Relaxed structures from a DFT study of these cases:
- a 2-atom Pd cluster on bare Ge(100), with buckled dimers (p(2×2))
- a single Pd adatom on bare Ge(100), with buckled dimers (p(2×2))
- a 3-atom Pd cluster on bare Ge(100), with buckled dimers (p(2×2))

They can include metastable forms and reference structures, such as a clean host or a free molecule. Learned potentials proposed many of the starting structures, and made any amorphous part.

A slab (Ge56H16Pd2), relaxed in PBEsol with the first 32 atoms held:
74
Lattice="11.3135 0 0 0 11.3135 0 0 0 28.2" pbc="T T F"
H 3.683 0.842 2.007
H 9.322 0.855 2
H 4.815 1.974 2.007
H 10.459 1.992 2
H 0.855 3.665 2
H 6.499 3.683 2.007
H 1.992 4.802 2
H 7.63 4.815 2.007
H 3.665 6.512 2
H 9.34 6.499 2.007
H 4.802 7.648 2
H 10.472 7.63 2.007
H 0.842 9.34 2.007
H 6.512 9.322 2
H 1.974 10.472 2.007
H 7.648 10.459 2
Ge 2.828 0 2.938
Ge 8.485 0 2.938
Ge 0 2.828 2.938
Ge 5.657 2.828 2.938
Ge 2.828 5.657 2.938
Ge 8.485 5.657 2.938
Ge 0 8.485 2.938
Ge 5.657 8.485 2.938
Ge 1.414 1.414 4.352
Ge 7.071 1.414 4.352
Ge 4.243 4.242 4.352
Ge 9.899 4.242 4.352
Ge 1.414 7.071 4.352
Ge 7.071 7.071 4.352
Ge 4.243 9.899 4.352
Ge 9.899 9.899 4.352
Ge 5.721 11.261 5.736
Ge 11.229 0.097 5.777
Ge 2.778 2.846 5.784
Ge 8.505 2.806 5.752
Ge 0.034 5.612 5.753
Ge 5.597 5.717 5.758
Ge 2.813 8.533 5.805
Ge 8.451 8.518 5.78
Ge 4.355 1.464 7.024
Ge 7.096 4.295 7.028
Ge 9.908 7.043 7.064
Ge 1.311 9.976 7.138
Ge 9.837 1.425 7.324
Ge 1.37 4.207 7.293
Ge 4.197 7.1 7.282
Ge 7.054 9.896 7.314
Ge 5.754 2.875 8.429
Ge 8.511 5.631 8.448
Ge 11.219 8.455 8.523
Ge 2.8 5.634 8.704
Ge 11.269 2.82 8.801
Ge 5.66 8.432 8.779
Ge 8.467 11.283 8.792
Ge 3.716 0.045 8.887
Pd 1.321 0.758 8.858
Pd 2.244 9.424 9.346
Ge 4.183 4.044 9.975
Ge 7.235 7.01 10.036
Ge 7.012 1.533 10.054
Ge 9.67 4.185 10.084
Ge 9.882 9.735 10.124
Ge 1.453 7.081 10.206
Ge 3.038 1.934 10.667
Ge 4.404 9.467 10.697
Ge 6.356 4.824 10.828
Ge 10.524 6.375 10.825
Ge 0.702 10.702 10.989
Ge 5.014 0.522 11.16
Ge 0.629 1.893 11.304
Ge 8.023 3.16 11.711
Ge 8.852 8.033 11.719
Ge 2.256 8.773 11.956

A slab (Ge56H16Pd2), relaxed in rev-vdW-DF2 with the first 32 atoms held:
74
Lattice="11.3135 0 0 0 11.3135 0 0 0 28.2" pbc="T T F"
H 3.683 0.842 2.007
H 9.322 0.855 2
H 4.815 1.974 2.007
H 10.459 1.992 2
H 0.855 3.665 2
H 6.499 3.683 2.007
H 1.992 4.802 2
H 7.63 4.815 2.007
H 3.665 6.512 2
H 9.34 6.499 2.007
H 4.802 7.648 2
H 10.472 7.63 2.007
H 0.842 9.34 2.007
H 6.512 9.322 2
H 1.974 10.472 2.007
H 7.648 10.459 2
Ge 2.828 0 2.938
Ge 8.485 0 2.938
Ge 0 2.828 2.938
Ge 5.657 2.828 2.938
Ge 2.828 5.657 2.938
Ge 8.485 5.657 2.938
Ge 0 8.485 2.938
Ge 5.657 8.485 2.938
Ge 1.414 1.414 4.352
Ge 7.071 1.414 4.352
Ge 4.243 4.242 4.352
Ge 9.899 4.242 4.352
Ge 1.414 7.071 4.352
Ge 7.071 7.071 4.352
Ge 4.243 9.899 4.352
Ge 9.899 9.899 4.352
Ge 11.251 0.077 5.817
Ge 2.774 2.844 5.815
Ge 8.507 2.805 5.784
Ge 0.028 5.619 5.775
Ge 5.603 5.713 5.789
Ge 2.808 8.537 5.835
Ge 8.445 8.52 5.81
Ge 5.705 11.278 5.774
Ge 4.327 1.458 7.123
Ge 7.094 4.289 7.096
Ge 9.911 7.05 7.121
Ge 1.361 9.994 7.246
Ge 1.358 4.21 7.332
Ge 4.192 7.099 7.323
Ge 9.842 1.415 7.369
Ge 7.041 9.904 7.364
Ge 5.744 2.885 8.54
Ge 8.516 5.636 8.54
Ge 11.224 8.471 8.601
Ge 2.783 5.638 8.767
Ge 11.272 2.817 8.867
Ge 5.611 8.464 8.854
Ge 8.46 11.289 8.868
Pd 1.391 0.794 9.031
Ge 3.803 11.306 9.037
Pd 2.279 9.43 9.516
Ge 4.168 4.079 10.102
Ge 7.218 7.04 10.127
Ge 7.011 1.528 10.182
Ge 9.652 4.152 10.206
Ge 9.879 9.749 10.229
Ge 1.394 7.06 10.279
Ge 3.063 1.948 10.852
Ge 6.336 4.86 11.005
Ge 10.471 6.351 11.006
Ge 4.429 9.359 10.964
Ge 0.692 10.707 11.175
Ge 5.035 0.482 11.343
Ge 0.63 1.919 11.482
Ge 8.018 3.139 11.893
Ge 8.8 8.081 11.878
Ge 2.179 8.705 12.14

A slab (Ge56H16Pd3), relaxed in r2SCAN+rVV10 with the first 32 atoms held:
75
Lattice="11.3135 0 0 0 11.3135 0 0 0 28.2" pbc="T T F"
H 3.683 0.842 2.007
H 9.322 0.855 2
H 4.815 1.974 2.007
H 10.459 1.992 2
H 0.855 3.665 2
H 6.499 3.683 2.007
H 1.992 4.802 2
H 7.63 4.815 2.007
H 3.665 6.512 2
H 9.34 6.499 2.007
H 4.802 7.648 2
H 10.472 7.63 2.007
H 0.842 9.34 2.007
H 6.512 9.322 2
H 1.974 10.472 2.007
H 7.648 10.459 2
Ge 2.828 0 2.938
Ge 8.485 0 2.938
Ge 0 2.828 2.938
Ge 5.657 2.828 2.938
Ge 2.828 5.657 2.938
Ge 8.485 5.657 2.938
Ge 0 8.485 2.938
Ge 5.657 8.485 2.938
Ge 1.414 1.414 4.352
Ge 7.071 1.414 4.352
Ge 4.243 4.242 4.352
Ge 9.899 4.242 4.352
Ge 1.414 7.071 4.352
Ge 7.071 7.071 4.352
Ge 4.243 9.899 4.352
Ge 9.899 9.899 4.352
Ge 5.661 0 5.777
Ge 8.489 2.797 5.767
Ge 2.8 2.866 5.758
Ge 0.015 5.646 5.759
Ge 5.653 5.657 5.777
Ge 2.868 8.463 5.769
Ge 8.435 8.539 5.76
Ge 0.004 11.301 5.757
Ge 4.238 1.46 7.111
Ge 9.9 7.115 7.067
Ge 1.459 9.898 7.133
Ge 9.879 1.352 7.185
Ge 7.067 4.22 7.156
Ge 1.415 4.26 7.242
Ge 4.298 7.094 7.242
Ge 7.043 9.913 7.271
Ge 2.885 0.035 8.523
Ge 8.457 5.754 8.463
Ge 0.005 8.487 8.498
Ge 5.631 2.807 8.605
Ge 11.288 2.761 8.576
Ge 2.862 5.692 8.663
Ge 8.492 11.29 8.723
Ge 5.666 8.494 8.767
Ge 9.68 4.115 9.815
Ge 1.388 1.356 10.004
Ge 1.523 7.266 10.038
Ge 7.042 1.411 10.118
Ge 7.256 7.138 10.142
Ge 9.784 9.672 10.099
Ge 4.165 9.936 10.118
Ge 4.165 4.222 10.192
Ge 0.613 10.516 10.778
Ge 6.375 4.986 10.85
Pd 1.634 4.763 11.014
Ge 10.786 6.207 10.981
Ge 4.944 0.692 11.162
Pd 3.142 2.383 11.362
Ge 8.046 3.213 11.529
Ge 2.399 8.961 11.642
Ge 9.022 7.944 11.732
Pd 10.344 4.085 12.183
Ge 1.062 2.883 12.43

A slab (Ge56H16Pd3), relaxed in r2SCAN+rVV10 with the first 32 atoms held:
75
Lattice="11.3135 0 0 0 11.3135 0 0 0 28.2" pbc="T T F"
H 3.683 0.842 2.007
H 9.322 0.855 2
H 4.815 1.974 2.007
H 10.459 1.992 2
H 0.855 3.665 2
H 6.499 3.683 2.007
H 1.992 4.802 2
H 7.63 4.815 2.007
H 3.665 6.512 2
H 9.34 6.499 2.007
H 4.802 7.648 2
H 10.472 7.63 2.007
H 0.842 9.34 2.007
H 6.512 9.322 2
H 1.974 10.472 2.007
H 7.648 10.459 2
Ge 2.828 0 2.938
Ge 8.485 0 2.938
Ge 0 2.828 2.938
Ge 5.657 2.828 2.938
Ge 2.828 5.657 2.938
Ge 8.485 5.657 2.938
Ge 0 8.485 2.938
Ge 5.657 8.485 2.938
Ge 1.414 1.414 4.352
Ge 7.071 1.414 4.352
Ge 4.243 4.242 4.352
Ge 9.899 4.242 4.352
Ge 1.414 7.071 4.352
Ge 7.071 7.071 4.352
Ge 4.243 9.899 4.352
Ge 9.899 9.899 4.352
Ge 8.463 8.512 5.74
Ge 11.307 0.01 5.772
Ge 8.518 2.796 5.754
Ge 2.803 2.853 5.777
Ge 0.062 5.618 5.789
Ge 5.62 5.68 5.757
Ge 2.816 8.453 5.757
Ge 5.685 11.31 5.754
Ge 4.283 1.448 7.106
Ge 7.048 4.224 7.065
Ge 9.96 7.149 7.071
Ge 1.463 9.929 7.143
Ge 9.926 1.41 7.235
Ge 4.122 6.984 7.226
Ge 7.094 9.924 7.215
Ge 1.426 4.22 7.31
Ge 8.648 5.513 8.366
Ge 2.949 -0.001 8.532
Ge 5.658 2.875 8.52
Ge 5.548 8.489 8.488
Ge 0.083 8.53 8.623
Ge 8.472 0.064 8.687
Ge 0.031 2.766 8.737
Ge 2.812 5.6 8.849
Pd 9.139 7.853 9.482
Ge 6.826 6.691 9.671
Ge 7.092 1.565 10.028
Ge 1.619 1.399 10.075
Ge 9.776 4.113 10.076
Ge 4.236 4.029 10.181
Ge 1.337 7.121 10.191
Ge 4.093 9.694 10.163
Ge 9.755 10.085 10.345
Pd 6.534 8.928 10.758
Ge 0.744 10.568 10.788
Ge 5.042 0.533 10.869
Ge 10.441 6.289 11.096
Ge 6.334 4.906 11.169
Ge 3.311 2.25 11.717
Ge 8.142 3.112 11.729
Ge 2.329 8.848 11.757
Pd 8.144 6.745 11.851
Ge 8.475 9.042 12.263

A slab (Ge56H16Pd3), relaxed in r2SCAN+rVV10 with the first 32 atoms held:
75
Lattice="11.3135 0 0 0 11.3135 0 0 0 28.2" pbc="T T F"
H 3.683 0.842 2.007
H 9.322 0.855 2
H 4.815 1.974 2.007
H 10.459 1.992 2
H 0.855 3.665 2
H 6.499 3.683 2.007
H 1.992 4.802 2
H 7.63 4.815 2.007
H 3.665 6.512 2
H 9.34 6.499 2.007
H 4.802 7.648 2
H 10.472 7.63 2.007
H 0.842 9.34 2.007
H 6.512 9.322 2
H 1.974 10.472 2.007
H 7.648 10.459 2
Ge 2.828 0 2.938
Ge 8.485 0 2.938
Ge 0 2.828 2.938
Ge 5.657 2.828 2.938
Ge 2.828 5.657 2.938
Ge 8.485 5.657 2.938
Ge 0 8.485 2.938
Ge 5.657 8.485 2.938
Ge 1.414 1.414 4.352
Ge 7.071 1.414 4.352
Ge 4.243 4.242 4.352
Ge 9.899 4.242 4.352
Ge 1.414 7.071 4.352
Ge 7.071 7.071 4.352
Ge 4.243 9.899 4.352
Ge 9.899 9.899 4.352
Ge 8.493 2.796 5.764
Ge 2.81 2.862 5.755
Ge 0.014 5.646 5.754
Ge 5.634 5.667 5.764
Ge 2.864 8.455 5.773
Ge 8.439 8.54 5.757
Ge 5.671 11.306 5.769
Ge 11.312 11.304 5.752
Ge 4.246 1.445 7.105
Ge 7.041 4.22 7.122
Ge 9.891 7.107 7.067
Ge 1.449 9.897 7.124
Ge 9.883 1.357 7.195
Ge 1.417 4.255 7.229
Ge 4.298 7.089 7.268
Ge 7.048 9.912 7.277
Ge 8.415 5.74 8.42
Ge 2.868 0.035 8.5
Ge 0.006 8.475 8.494
Ge 5.652 2.795 8.577
Ge 11.296 2.775 8.577
Ge 2.846 5.668 8.69
Ge 8.507 11.286 8.733
Ge 5.664 8.509 8.784
Ge 9.765 4.245 9.773
Ge 1.416 1.391 10
Ge 1.562 7.309 10.044
Ge 7.095 1.456 10.13
Ge 7.267 7.131 10.126
Ge 9.827 9.678 10.105
Ge 4.177 9.998 10.111
Ge 4.208 4.167 10.185
Ge 0.661 10.549 10.81
Ge 6.419 4.966 10.883
Ge 10.805 6.235 10.964
Pd 1.706 4.846 11.068
Ge 4.979 0.758 11.198
Pd 3.151 2.384 11.408
Ge 8.143 3.263 11.516
Ge 2.442 8.993 11.673
Ge 9.032 7.948 11.752
Pd 10.433 4.119 12.176
Ge 1.156 2.979 12.556

A slab (Ge56H16Pd3), relaxed in r2SCAN+rVV10 with the first 32 atoms held:
75
Lattice="11.3135 0 0 0 11.3135 0 0 0 28.2" pbc="T T F"
H 3.683 0.842 2.007
H 9.322 0.855 2
H 4.815 1.974 2.007
H 10.459 1.992 2
H 0.855 3.665 2
H 6.499 3.683 2.007
H 1.992 4.802 2
H 7.63 4.815 2.007
H 3.665 6.512 2
H 9.34 6.499 2.007
H 4.802 7.648 2
H 10.472 7.63 2.007
H 0.842 9.34 2.007
H 6.512 9.322 2
H 1.974 10.472 2.007
H 7.648 10.459 2
Ge 2.828 0 2.938
Ge 8.485 0 2.938
Ge 0 2.828 2.938
Ge 5.657 2.828 2.938
Ge 2.828 5.657 2.938
Ge 8.485 5.657 2.938
Ge 0 8.485 2.938
Ge 5.657 8.485 2.938
Ge 1.414 1.414 4.352
Ge 7.071 1.414 4.352
Ge 4.243 4.242 4.352
Ge 9.899 4.242 4.352
Ge 1.414 7.071 4.352
Ge 7.071 7.071 4.352
Ge 4.243 9.899 4.352
Ge 9.899 9.899 4.352
Ge 2.811 8.488 5.738
Ge 8.473 8.515 5.749
Ge 11.286 0.025 5.778
Ge 2.823 2.827 5.776
Ge 8.506 2.795 5.765
Ge 0.03 5.619 5.763
Ge 5.627 5.69 5.757
Ge 5.685 11.302 5.76
Ge 4.252 1.377 7.14
Ge 7.042 4.22 7.079
Ge 9.893 7.064 7.07
Ge 1.371 9.871 7.134
Ge 4.178 7.088 7.19
Ge 7.149 9.97 7.233
Ge 9.894 1.413 7.283
Ge 1.408 4.203 7.256
Ge 8.513 5.606 8.42
Ge 5.661 2.829 8.524
Ge 11.26 8.452 8.515
Ge 5.595 8.573 8.54
Ge 2.792 11.276 8.533
Ge 2.798 5.657 8.674
Ge 8.519 0.026 8.818
Ge 0.003 2.803 8.755
Ge 7.119 7.119 9.771
Ge 4.391 4.385 10.043
Ge 9.952 4.457 10.041
Ge 1.328 7.095 10.042
Ge 4.476 10.207 10.047
Ge 1.411 1.258 10.137
Ge 7.013 1.527 10.145
Ge 10.099 9.892 10.124
Ge 3.588 2.21 10.843
Pd 4.733 7.865 10.953
Ge 2.429 9.066 11.025
Ge 7.847 3.661 11.157
Pd 6.168 5.417 11.317
Ge 8.807 8.124 11.354
Ge 5.292 0.565 11.711
Ge 11.033 6.073 11.714
Ge 0.589 10.766 11.755
Pd 8.682 5.742 12.298
Ge 6.734 7.511 12.531

A slab (Ge56H16Pd3), relaxed in r2SCAN+rVV10 with the first 32 atoms held:
75
Lattice="11.3135 0 0 0 11.3135 0 0 0 28.2" pbc="T T F"
H 3.683 0.842 2.007
H 9.322 0.855 2
H 4.815 1.974 2.007
H 10.459 1.992 2
H 0.855 3.665 2
H 6.499 3.683 2.007
H 1.992 4.802 2
H 7.63 4.815 2.007
H 3.665 6.512 2
H 9.34 6.499 2.007
H 4.802 7.648 2
H 10.472 7.63 2.007
H 0.842 9.34 2.007
H 6.512 9.322 2
H 1.974 10.472 2.007
H 7.648 10.459 2
Ge 2.828 0 2.938
Ge 8.485 0 2.938
Ge 0 2.828 2.938
Ge 5.657 2.828 2.938
Ge 2.828 5.657 2.938
Ge 8.485 5.657 2.938
Ge 0 8.485 2.938
Ge 5.657 8.485 2.938
Ge 1.414 1.414 4.352
Ge 7.071 1.414 4.352
Ge 4.243 4.242 4.352
Ge 9.899 4.242 4.352
Ge 1.414 7.071 4.352
Ge 7.071 7.071 4.352
Ge 4.243 9.899 4.352
Ge 9.899 9.899 4.352
Ge 11.291 0.021 5.75
Ge 2.848 8.472 5.737
Ge 2.827 2.845 5.754
Ge 8.513 2.792 5.764
Ge 0.008 5.626 5.754
Ge 5.649 5.666 5.766
Ge 8.464 8.5 5.781
Ge 5.689 11.29 5.767
Ge 4.252 1.406 7.105
Ge 7.1 4.241 7.108
Ge 9.882 7.032 7.122
Ge 1.394 9.877 7.07
Ge 1.405 4.216 7.228
Ge 4.27 7.115 7.234
Ge 9.895 1.389 7.26
Ge 7.077 9.908 7.283
Ge 2.838 11.271 8.431
Ge 5.612 2.883 8.474
Ge 11.287 8.473 8.469
Ge 8.46 5.637 8.565
Ge 2.53 5.962 8.56
Ge 0.049 2.757 8.699
Ge 5.688 8.48 8.776
Ge 8.51 11.29 8.757
Pd 1.761 7.788 9.945
Ge 1.509 1.231 10.027
Ge 7.17 1.634 10.063
Ge 10.227 4.487 10.068
Ge 9.799 9.631 10.122
Ge 4.169 9.979 10.065
Ge 7.152 6.97 10.191
Pd 4.416 6.532 10.323
Ge 4.598 3.962 10.422
Pd 2.271 4.628 10.651
Ge 4.93 0.951 10.875
Ge 8.008 3.844 10.863
Ge 0.724 10.325 10.867
Ge 11.222 6.555 11.133
Ge 8.964 7.915 11.746
Ge 3.007 2.318 11.762
Ge 6.17 5.194 11.94
Ge 2.644 9.195 11.975
Ge 2.471 6.564 12.187

A slab (Ge56H16Pd3), relaxed in r2SCAN+rVV10 with the first 32 atoms held:
75
Lattice="11.3135 0 0 0 11.3135 0 0 0 28.2" pbc="T T F"
H 3.683 0.842 2.007
H 9.322 0.855 2
H 4.815 1.974 2.007
H 10.459 1.992 2
H 0.855 3.665 2
H 6.499 3.683 2.007
H 1.992 4.802 2
H 7.63 4.815 2.007
H 3.665 6.512 2
H 9.34 6.499 2.007
H 4.802 7.648 2
H 10.472 7.63 2.007
H 0.842 9.34 2.007
H 6.512 9.322 2
H 1.974 10.472 2.007
H 7.648 10.459 2
Ge 2.828 0 2.938
Ge 8.485 0 2.938
Ge 0 2.828 2.938
Ge 5.657 2.828 2.938
Ge 2.828 5.657 2.938
Ge 8.485 5.657 2.938
Ge 0 8.485 2.938
Ge 5.657 8.485 2.938
Ge 1.414 1.414 4.352
Ge 7.071 1.414 4.352
Ge 4.243 4.242 4.352
Ge 9.899 4.242 4.352
Ge 1.414 7.071 4.352
Ge 7.071 7.071 4.352
Ge 4.243 9.899 4.352
Ge 9.899 9.899 4.352
Ge 2.77 2.901 5.741
Ge 0.042 5.627 5.732
Ge 2.853 8.465 5.738
Ge 11.298 0.012 5.754
Ge 8.496 2.798 5.79
Ge 5.642 5.633 5.798
Ge 8.449 8.526 5.763
Ge 5.689 11.294 5.775
Ge 4.128 1.385 7.028
Ge 9.93 7.074 7.029
Ge 1.391 9.851 7.076
Ge 9.936 1.417 7.243
Ge 7.02 4.147 7.2
Ge 4.255 7.081 7.212
Ge 1.451 4.312 7.271
Ge 7.082 9.915 7.295
Ge 8.486 5.725 8.403
Ge 11.301 8.448 8.47
Ge 2.772 11.26 8.464
Ge 8.561 0.01 8.721
Ge 0.035 2.862 8.678
Ge 2.882 5.753 8.747
Ge 5.646 8.467 8.715
Ge 5.294 2.539 8.831
Pd 7.122 3.853 9.776
Pd 3.286 3.591 9.859
Pd 5.152 5.886 9.929
Ge 9.852 4.298 10.032
Ge 7.31 7.104 10.039
Ge 9.966 9.792 10.03
Ge 4.175 9.954 9.988
Ge 1.67 1.569 10.062
Ge 1.504 7.301 10.083
Ge 7.555 1.464 10.454
Ge 5.254 0.718 10.73
Ge 10.643 6.479 10.846
Ge 0.817 10.71 10.791
Ge 5.042 4 11.547
Ge 8.939 8.146 11.693
Ge 2.495 9.042 11.652
Ge 8.527 3.277 11.95
Ge 3.518 2.023 12.029
Ge 6.898 5.43 12.159

A slab (Ge56H16Pd3), relaxed in PBEsol with the first 32 atoms held:
75
Lattice="11.3135 0 0 0 11.3135 0 0 0 28.2" pbc="T T F"
H 3.683 0.842 2.007
H 9.322 0.855 2
H 4.815 1.974 2.007
H 10.459 1.992 2
H 0.855 3.665 2
H 6.499 3.683 2.007
H 1.992 4.802 2
H 7.63 4.815 2.007
H 3.665 6.512 2
H 9.34 6.499 2.007
H 4.802 7.648 2
H 10.472 7.63 2.007
H 0.842 9.34 2.007
H 6.512 9.322 2
H 1.974 10.472 2.007
H 7.648 10.459 2
Ge 2.828 0 2.938
Ge 8.485 0 2.938
Ge 0 2.828 2.938
Ge 5.657 2.828 2.938
Ge 2.828 5.657 2.938
Ge 8.485 5.657 2.938
Ge 0 8.485 2.938
Ge 5.657 8.485 2.938
Ge 1.414 1.414 4.352
Ge 7.071 1.414 4.352
Ge 4.243 4.242 4.352
Ge 9.899 4.242 4.352
Ge 1.414 7.071 4.352
Ge 7.071 7.071 4.352
Ge 4.243 9.899 4.352
Ge 9.899 9.899 4.352
Ge 2.767 2.906 5.749
Ge 0.062 5.612 5.737
Ge 2.851 8.466 5.747
Ge 11.301 0.007 5.764
Ge 8.499 2.795 5.792
Ge 5.641 5.633 5.801
Ge 8.445 8.529 5.771
Ge 5.689 11.291 5.782
Ge 4.127 1.389 7.042
Ge 9.949 7.075 7.016
Ge 1.39 9.845 7.105
Ge 7.001 4.127 7.202
Ge 4.248 7.072 7.221
Ge 9.934 1.413 7.251
Ge 1.469 4.315 7.305
Ge 7.071 9.91 7.312
Ge 8.489 5.72 8.373
Ge 11.284 8.446 8.507
Ge 2.769 11.27 8.507
Ge 8.548 0.016 8.735
Ge 0.032 2.858 8.688
Ge 5.62 8.464 8.734
Ge 5.303 2.564 8.847
Ge 2.888 5.769 8.795
Pd 7.156 3.889 9.78
Pd 3.302 3.611 9.88
Pd 5.188 5.894 9.897
Ge 9.837 4.295 10.032
Ge 7.339 7.129 9.996
Ge 4.173 9.957 10.037
Ge 1.692 1.625 10.096
Ge 1.509 7.322 10.129
Ge 9.952 9.805 10.067
Ge 7.557 1.497 10.462
Ge 5.241 0.743 10.759
Ge 10.616 6.5 10.825
Ge 0.841 10.732 10.771
Ge 5.111 4.015 11.533
Ge 8.91 8.13 11.728
Ge 2.487 9.069 11.703
Ge 3.524 2.08 12.047
Ge 8.516 3.319 11.984
Ge 6.951 5.51 12.127

A slab (Ge56H16Pd3), relaxed in rev-vdW-DF2 with the first 32 atoms held:
75
Lattice="11.3135 0 0 0 11.3135 0 0 0 28.2" pbc="T T F"
H 3.683 0.842 2.007
H 9.322 0.855 2
H 4.815 1.974 2.007
H 10.459 1.992 2
H 0.855 3.665 2
H 6.499 3.683 2.007
H 1.992 4.802 2
H 7.63 4.815 2.007
H 3.665 6.512 2
H 9.34 6.499 2.007
H 4.802 7.648 2
H 10.472 7.63 2.007
H 0.842 9.34 2.007
H 6.512 9.322 2
H 1.974 10.472 2.007
H 7.648 10.459 2
Ge 2.828 0 2.938
Ge 8.485 0 2.938
Ge 0 2.828 2.938
Ge 5.657 2.828 2.938
Ge 2.828 5.657 2.938
Ge 8.485 5.657 2.938
Ge 0 8.485 2.938
Ge 5.657 8.485 2.938
Ge 1.414 1.414 4.352
Ge 7.071 1.414 4.352
Ge 4.243 4.242 4.352
Ge 9.899 4.242 4.352
Ge 1.414 7.071 4.352
Ge 7.071 7.071 4.352
Ge 4.243 9.899 4.352
Ge 9.899 9.899 4.352
Ge 11.3 0.006 5.787
Ge 8.492 2.804 5.826
Ge 2.771 2.901 5.78
Ge 0.046 5.623 5.761
Ge 5.645 5.632 5.835
Ge 2.853 8.464 5.779
Ge 8.447 8.529 5.803
Ge 5.685 11.295 5.812
Ge 4.135 1.392 7.118
Ge 9.938 7.072 7.091
Ge 1.395 9.856 7.156
Ge 9.933 1.415 7.293
Ge 7.004 4.132 7.295
Ge 1.453 4.318 7.332
Ge 4.242 7.062 7.282
Ge 7.069 9.911 7.364
Ge 8.494 5.722 8.513
Ge 11.31 8.435 8.586
Ge 2.765 11.275 8.6
Ge 8.548 0.025 8.806
Ge 0.034 2.856 8.753
Ge 5.622 8.459 8.815
Ge 5.361 2.606 8.903
Ge 2.895 5.71 8.863
Pd 3.361 3.575 10.037
Pd 7.189 3.89 10.006
Pd 5.178 5.865 10.055
Ge 4.177 9.958 10.147
Ge 1.673 1.638 10.218
Ge 9.869 4.277 10.169
Ge 7.326 7.13 10.165
Ge 1.54 7.297 10.231
Ge 9.966 9.807 10.157
Ge 7.597 1.461 10.623
Ge 5.24 0.766 10.904
Ge 0.848 10.733 10.946
Ge 10.642 6.489 11.002
Ge 5.102 4.032 11.777
Ge 8.922 8.178 11.894
Ge 2.529 9.03 11.873
Ge 8.597 3.272 12.177
Ge 3.503 2.057 12.276
Ge 6.978 5.502 12.365
